{"formula": "Y₄IrSi₃", "sg": "Pmm2", "case": "recoil-free γ-ray resonance absorption by iridium-193", "xc": "r2SCAN meta-GGA", "QS(Ir) [mm/s]": -4.00, "principal EFG component Vzz at the Ir site [×10²¹ V/m²]": -24.9, "electric field gradient asymmetry η at the iridium nucleus": 0.50}
{"formula": "BaSi₆ON₈", "sg": "Imm2", "case": "manganese atom occupying a silicon lattice site, at (0.2, 0.34, 0.97) on a 8e lattice site", "xc": "r²SCAN with HSE06 band edges", "(2-/3-) charge transition level below the CBM [eV]": 0.22}
{"formula": "TiMn", "sg": "Pm3̄m", "xc": "r²SCAN+SOC", "orbital moment per Mn atom (M ∥ c) [Bohr magnetons]": 0.010, "orbital moment of Mn for a-axis magnetisation [Bohr magnetons]": 0.010}
{"formula": "NiPt₆In", "sg": "P4/mmm", "xc": "r2SCAN meta-GGA", "average Ni Bader charge [e]": 0.62, "average Pt Bader charge [e]": -0.29, "average In Bader charge [e]": 1.15}
{"formula": "Ru₂MnGe", "sg": "Fm3̄m", "xc": "r2SCAN meta-GGA", "lowest plasmon energy [eV]": 19.71}
{"formula": "pyrochlore-type lanthanum zirconate", "case": "zirconium vacancy, at the defect's most favorable μ limit", "xc": "r²SCAN with HSE06 band edges", "defect formation energy ΔHD,q (q = +4, EF = EV) [eV]": 1.09, "defect formation energy ΔHD,q (q = +3, EF = EV) [eV]": 2.02}
{"formula": "Zn₄InGaO₇", "sg": "P6₃/mmc", "xc": "r²SCAN+SOC", "σ/τ at zero doping and T = 900 K [×10¹⁸ per Ω m s]": 0.00075}
{"formula": "platinum(IV) sulfide", "sg": "R3̄m", "xc": "r²SCAN+rVV10 and r²SCAN", "hole-polaron mass m_pol [m_0]": 1.2}
{"formula": "51R-SiC", "sg": "R3m", "case": "holes", "xc": "HSE06+SOC", "Seebeck coefficient at 300 K and a carrier concentration of 1e+18 cm⁻³ [μV K⁻¹]": 599, "Seebeck coefficient at 300 K and a carrier concentration of 1e+19 cm⁻³ [μV K⁻¹]": 401, "Seebeck coefficient at 300 K and a carrier concentration of 1e+20 cm⁻³ [μV K⁻¹]": 209, "Seebeck coefficient at 300 K and a carrier concentration of 1e+21 cm⁻³ [μV K⁻¹]": 67}
{"formula": "AlGeO₃", "sg": "P3̄1m", "case": "carbon atom occupying an oxygen lattice site, at the defect's most favorable μ limit", "xc": "r²SCAN with HSE06 band edges", "defect formation energy ΔHD,q (q = +4, EF = EV) [eV]": 2.44}
{"formula": "rucklidgeite (PbBi₂Te₄)", "case": "holes", "xc": "HSE06+SOC", "maximum PF/τ at 900 K [×10¹⁰ W/(m K² s)]": 74}
{"formula": "Ga3Al2P3S3", "sg": "Pmm2", "case": "P vacancy, site 1c at 0.5 0 0.74", "xc": "HSE06 hybrid DFT", "remark": "further charges may be stable", "(3+/+) charge transition level above the VBM [eV]": 0.20, "(3+/+) charge transition level below the CBM [eV]": 2.47, "(-/3-) charge transition level above the VBM [eV]": 2.32, "(-/3-) charge transition level below the CBM [eV]": 0.35}